the aqueous cleavage of the Hf-O bond of Hf(OH)3-OZr(OH)3 (a cluster model of doped or mixed HfO2) by HCl, 3 further explicit waters, etchant at 1 mol/L, its parts already together, a path on which the metal first binds the new group by PBE0-D3(BJ)/SMD//B3LYP-D4 (remark: this method missed its lab check; the metal has fewer neighbors than in many solids, so may react far more easily than its film; the metal may hold too few waters; ωB97M-V's barriers on metals are below measured ones; forms with a further bridge, which can be much lower, were left out) -> Δ‡G at 25 °C (greatest increase from the reactants or any preceding local minimum) 62.7 kJ/mol, per-bond log10 TST rate (rate in s⁻¹) for 1 M preassociated etchant at T = 25 °C 1.8
AlPt in P213, #198, unsupported 0.98-nm-thick nanosheet with (100) faces, made, 8 atomic planes, top and bottom Al/Pt-terminated and truncated 0.92 Å above the next Al/Pt plane by PBEsol + non-self-consistent spin-orbit coupling on rescaled r2SCAN geometries -> g(E_F), electronic density of states per atom at the Fermi level 0.342 states/(eV atom)
Cu adatom on O-covered Cu(111) (θ = 0.25 ML) by RPBE (remark: not checked against measurements; the added element's arrangement is assumed) -> E_d (hopping, easiest direction) 0.787 eV
gas-phase dissociative ionization e⁻ + GaH3(PMe3) → GaH2(PMe3) + H⁺ + 2 e⁻ by B2GP-PLYP-D3(BJ)//ωB97X-D3(BJ) (remark: not checked against measurements) -> thermodynamic threshold (T = 0 K) 16.96 eV
Rh in Fm-3m, #225, Cl interstitial (Cl_i), lowest-energy site, Cl coordinated by 6 Rh, relative to gas-phase Cl2 by DFT-r2SCAN (remark: not checked against measurements; the small cell strains the interstitial, raising its energy) -> solution energy without ZPE correction 5.27 eV, heat of solution with zero-point correction 5.33 eV
reaction NbCp(CO)4(g) + 11/3 SiH2I2(g) → NbSi2(s) + 5/3 SiI4(g) + 5/3 CH3CCH(g) + 4 CO(g) + 5/2 H2(g) + 2/3 HI(g) by optB88-vdW//rev-vdW-DF2 (remark: this method missed its lab check, putting depositions too far uphill) -> reaction energy from total electronic energies 4.84 eV, ΔG_rxn (200 °C, each gas at 1 bar) 0.90 eV, ΔG_rxn (300 °C, each gas at 1 bar) 0.15 eV, ΔG_rxn (400 °C, each gas at 1 bar) -0.60 eV
amorphous Al2O3 surface bearing 7.2 OH groups per nm², reaction Mo(CO)6 → Mo(CO)5* + CO at a full inhibitor layer of 1,2,4-triazole (bound by triazole + OH* → C2H2N3* + H2O; 2.7 per nm²), 1.11 nm² supercell, gas pressure 10 Pa by transition-state theory on HSE06-D3(BJ)//r2SCAN+rVV10 (remark: not checked against measurements; one patch of a glass that a learned potential made; the slab has a lower form; with estimated vibrations) -> log10(r_net / s⁻¹) per site at 150 °C, competing reactions neglected -10.2, log10(r_net / s⁻¹) per site at 250 °C, competing reactions neglected -8.4, log10(r_net / s⁻¹) per site at 350 °C, competing reactions neglected -7.1
wurtzite AlN with Mg on 16.7% of the cation sites and Ta on 8.33% of the cation sites, (0001) film at -3% biaxial strain, one quasi-random Al36Mg8Ta4N48 cell by DFT (LDA) (remark: the same calculation in HSE06 missed its lab check) -> calculated energy band gap (counting any defect levels) 1.63 eV
gas-phase oxidative addition Ir(C2H4)(acac) + NH3 → IrH(C2H4)(acac)(NH2), acac: acetylacetonate by transition-state theory with Eckart tunneling on ωB97M-V//ωB97X-D3(BJ) (remark: this method missed its lab check on rates; overstated, as the saddle lies below the reactants; may be far slower at low pressure; the pair may be trapped as a complex) -> log10 of the high-pressure-limit rate constant (cm³ molecule⁻¹ s⁻¹) at 100 °C -9.3, log10 of the high-pressure-limit rate constant (cm³ molecule⁻¹ s⁻¹) at 200 °C -9.3, log10 of the high-pressure-limit rate constant (cm³ molecule⁻¹ s⁻¹) at 300 °C -9.5, log10 of the high-pressure-limit rate constant (cm³ molecule⁻¹ s⁻¹) at 400 °C -9.9
a shorted capacitor of polar (Pca21) Hf0.5Zr0.5O2 (111) between Ru(0001) electrodes, 6 cation planes thick, ordered alloy, hcp Ru strained to fit the film, abrupt single-domain model, polarization counted from cubic fluorite, with La in place of all the outermost cations and 1/2 O removed for each outermost cation at its top interface by LDA on r2SCAN+rVV10 geometries (remark: not checked against measurements; such voltages were far off in lab checks, mostly with the wrong sign) -> top-minus-bottom electron barrier asymmetry at D = 0, expressed as a voltage 0.45 V
CuAu-I AlAs2Ga, Si interstitial (Si_i), alloy with ordered site occupancies by DD-RSH-CAM (remark: a lower state may be missing; this method missed its lab check) -> (2+/0) transition level above the valence band 1.01 eV, (2+/0) transition level below the conduction band 1.02 eV
gaseous MoCl5(NCO) by PBE0-D3(BJ) -> electric dipole moment 0.67 D, E_HOMO -9.00 eV, calculated H-L gap 3.32 eV, E_ZPE 53.4 kJ/mol, S° at T = 298 K 460 J/(mol K), harmonic wavenumber of the strongest infrared band 2315 cm^-1